a-InGaZnO4 (low density, 5.53 g/cc), O atom (neighbours Ga at 1.89 Å (which has 4 O), Zn at 1.89 Å (3 O), Zn at 2.08 Å (4 O), In at 2.28 Å (5 O); 2.64 Å from the defect) at an O vacancy holding one H (charge +1; as H on metal; the missing O was bonded to 2 In and 1 Zn; nearest metals In at 2.1 Å, In at 2.1 Å, Zn at 2.7 Å, Zn at 3.6 Å and Zn at 3.6 Å) by LAK ΔSCF on r²SCAN geometries (remark: not checked against measurements; a learned potential made the glass; without the cell's charged background, about 0.2 eV higher per unit of positive charge) => ΔEB(O 1s) with respect to the pristine-film O average 0.63 eV